Calculated properties

Ga4TeSe2S in P3m1, -4.5% biaxial strain in the (0001) plane, other dimensions held; PBE+D3(BJ); E_strain 41.51 meV/atom; direction-averaged in-plane stress σip (positive for tension) -6.369 GPa
tausonite (strontium titanate), uniaxial strain ∥ [001]: -1.5%; AM05; E_strain 2.593 meV/atom; axial stress under uniaxial loading (tensile positive) -4.778 GPa
CrMnV2O8 in C2/m, +1% biaxial strain in the (001) plane; MACE-MPA-0 (machine-learned potential); E_strain 1.490 meV/atom; direction-averaged in-plane stress σip (positive for tension) 1.889 GPa
SnSe2O6 in Pa-3, uniaxial strain ∥ [001]: -0.75%; PBEsol; E_strain 0.085 meV/atom; axial stress under uniaxial loading (tensile positive) -0.182 GPa
Ni2MnGa in Fm-3m, uniaxial strain ∥ [111]: +0.75%; SevenNet-0 (machine-learned potential); E_strain 0.357 meV/atom; axial stress under uniaxial loading (tensile positive) 1.233 GPa
BaSrZr2O6 in P4/mmm, biaxially strained by -4.5% in the (001) plane, cell otherwise fixed; SevenNet-0 (machine-learned potential); E_strain 84.92 meV/atom; direction-averaged in-plane stress σip (positive for tension) -22.51 GPa
NaLi2F3 in I4/mmm, +2% uniaxial strain along [001], other dimensions held; SevenNet-l3i5 (machine-learned potential); E_strain 1.168 meV/atom; axial stress under uniaxial loading (tensile positive) 1.738 GPa
GeSi3 in C2/m, +1.5% uniaxial strain along [100], other dimensions held; PBE; E_strain 2.525 meV/atom; axial stress under uniaxial loading (tensile positive) 2.524 GPa
NaFeAs in P4/nmm, +2% uniaxial strain along [001], other dimensions held; PET-OMat-S (machine-learned potential); E_strain 0.954 meV/atom; axial stress under uniaxial loading (tensile positive) 0.797 GPa
LiLaVAs2 in Pmmm, under biaxial strain of +2.4% in the (100) plane; PBEsol (remark: doubtful); E_strain 7.489 meV/atom
HfSnTe4 in I-4, under biaxial strain of +1.2% in the (001) plane; CHGNet 0.3.0 (machine-learned potential); E_strain 0.465 meV/atom; direction-averaged in-plane stress σip (positive for tension) 0.137 GPa
GaBP2 in P3m1, biaxially strained by +2% in the (0001) plane, cell otherwise fixed; PW91; E_strain 9.398 meV/atom; direction-averaged in-plane stress σip (positive for tension) 4.498 GPa
Al3Ta3N8 in Pm, under biaxial strain of -1.5% in the (001) plane; PBEsol; E_strain 4.444 meV/atom; direction-averaged in-plane stress σip (positive for tension) -3.575 GPa
TaNbO5 in Pmc21, +1.5% uniaxial strain along [010], other dimensions held; PBE; E_strain 0.369 meV/atom; axial stress under uniaxial loading (tensile positive) 0.727 GPa
TiSnSSe3, 2D sheet, uniaxially strained by +3% along a shortest lattice vector; PET-MAD-S 1.6 (machine-learned potential); E_strain 5.322 meV/atom; uniaxial stress (tension positive) 1.403 N/m
Mo6C5 in C2/m, biaxially strained by +1.6% in the (001) plane, cell otherwise fixed; PET-MAD-S 1.6 (machine-learned potential); E_strain 9.169 meV/atom; direction-averaged in-plane stress σip (positive for tension) 7.806 GPa
W2Mo in P-3m1, under biaxial strain of -1.5% in the (0001) plane; PET-MAD-S 1.6 (machine-learned potential); E_strain 8.812 meV/atom; direction-averaged in-plane stress σip (positive for tension) -6.012 GPa
WO3 (tungsten trioxide) in Cmcm, uniaxial strain ∥ [100]: -1%; MACE-MPA-0 (machine-learned potential); E_strain 0.815 meV/atom; axial stress under uniaxial loading (tensile positive) -1.824 GPa
hexagonal LaBr3 in P63/m, +2.4% biaxial strain in the (0001) plane; PBEsol; E_strain 3.098 meV/atom; direction-averaged in-plane stress σip (positive for tension) 0.693 GPa
CaCu2O2 in I4_1/amd, uniaxial strain ∥ [110]: -0.8%; r2SCAN; E_strain 0.234 meV/atom; axial stress under uniaxial loading (tensile positive) -0.516 GPa
WMoN2 in Pnnm, under biaxial strain of -0.8% in the (001) plane; PBE (remark: doubtful); E_strain 2.995 meV/atom
magnesium aluminate spinel, under biaxial strain of -1.5% in the (001) plane; PET-OMat-S (machine-learned potential); E_strain 3.591 meV/atom; direction-averaged in-plane stress σip (positive for tension) -3.760 GPa
GaAlNP in Pmm2, under biaxial strain of +2% in the (001) plane; LDA; E_strain 6.203 meV/atom; direction-averaged in-plane stress σip (positive for tension) 3.329 GPa
Mg5Zn2O7 in R-3m, uniaxial strain ∥ [11-20]: +4.5%; PBEsol; E_strain 14.15 meV/atom; axial stress under uniaxial loading (tensile positive) 10.46 GPa